Calculated properties

| compound | space group | case | method | remark | result |
|---|---|---|---|---|---|
| Ni2Mo | Fd-3m | - | PET-OMat-S (machine-learned potential) | without LO-TO splitting | maximum zone-center phonon frequency (no LO-TO splitting) 426 cm-1 |
| AlGaTi | P4/nmm | - | PBEsol | - | ΔH_f -0.36 eV per atom |
| 2H-elemental silver | - | +2.25% shear strain between [11-20] and [0001] | LDA | - | minimum optical phonon frequency ω_min at the Γ point (imaginary modes negative) 70.17 cm-1 |
| Ca3NF3 | P2_1/m | - | HSE06 | - | ΔH_f -2.91 eV per atom |
| GaInCs2H4 | Amm2 | - | TASK | - | harmonic average of the effective mass of holes over crystal directions 0.259 mₑ |
| CdI2-type hafnium diselenide | - | -2.4% biaxial strain in the (0001) plane | r2SCAN+D3(BJ)+SOC | - | strain energy per atom 14.08 meV atom⁻¹; average in-plane normal stress (+ tensile, − compressive) -3.887 GPa |
| EuLa2O4I | P4/mmm | - | MACE-MPA-0 (machine-learned potential) | - | minimum optical phonon frequency ω_min at the Γ point (imaginary modes negative) 24.60 cm-1 |
| Al3CuFe2 | P4/mmm | - | PBEsol+DMFT | - | largest long-lived d-shell local moment in the paramagnetic state 0.336 Bohr magnetons; largest instantaneous d-shell magnetic moment 1.639 Bohr magnetons; mass enhancement m*/m 1.449 |
| ordered Sc0.5Al0.5N | R3m | +2% uniaxial strain along [0001] | PBEsol | without LO-TO splitting | maximum zone-center phonon frequency (no LO-TO splitting) 669 cm-1 |
| Cu3CsO2 | P-3m1 | - | PBEsol | - | ΔH_f -0.74 eV per atom |
| In2Ga3AsBi4 | R3m | - | PBEsol | - | minimum optical phonon frequency ω_min at the Γ point (imaginary modes negative) 20.34 cm-1 |
| AuRhLa2 | Amm2 | - | r²SCAN | - | ΔH_f -0.84 eV per atom |
| Ca4SrO5 | I4/m | - | r²SCAN | without LO-TO splitting | maximum zone-center phonon frequency (no LO-TO splitting) 422 cm-1 |
| Fr2NaGaCl6 | Fm-3m | - | PBEsol | - | bulk modulus B_0 22 GPa |
| Hg2AuBSe2S2 | Pmn2_1 | - | r²SCAN | - | cell volume per atom 22.6 A^3/atom |
| CuCeOS | P4/nmm | - | BEEF-vdW | - | net magnetization 0.25 Bohr magnetons per atom |
| InLaGe | P3m1 | - | PBEsol | without LO-TO splitting | maximum zone-center phonon frequency (no LO-TO splitting) 195 cm-1 |
| As2Sb2S3Te3 | R-3m | - | r2SCAN+D3(BJ) | - | calculated density 5.667 g/cm3; nearest-neighbor distance averaged over all atoms 2.790 Å; lattice parameter along the a axis 3.950 Å; c-axis lattice parameter 56.76 Å; mean distance between the arsenic site and the 6 closest atoms 2.666 Å |
| cesium hexafluoroosmate(V) | R-3 | - | r2SCANh | - | net magnetization 0.38 Bohr magnetons per atom |
| PbAuCsTe2 | Cmme | - | PBEsol | doubtful: the gap is so narrow that the bands may be inverted | electron band mass 0.42 mₑ |
| SnLi2STe2 | P3m1 | - | PET-OMAD-S (machine-learned potential) | - | bulk modulus B_0 38 GPa |
| Bi2Sb2SeTe5 | C2/m | - | r2SCAN+D3(BJ) | - | calculated density 6.927 g/cm3; nearest-neighbor distance averaged over all atoms 3.021 Å; lattice parameter along the a axis 20.84 Å; cell parameter along the b axis 4.292 Å; c-axis lattice parameter 7.439 Å; β angle of the conventional unit cell 96.64 degrees |
| KRbSrCd2S4 | Cm | - | r²SCAN | - | calculated density 3.675 g/cm3; nearest-neighbor distance averaged over all atoms 2.762 Å; lattice parameter along the a axis 16.18 Å; cell parameter along the b axis 4.244 Å; c-axis lattice parameter 7.919 Å; β angle of the conventional unit cell 110.0 degrees |
| La3Y2LuSe3S3 | Cm | - | PET-MAD-S 1.6 (machine-learned potential) | - | speed of sound (shear waves, polycrystal) 2.436 km/s; Debye temperature derived from elastic moduli 278.9 K |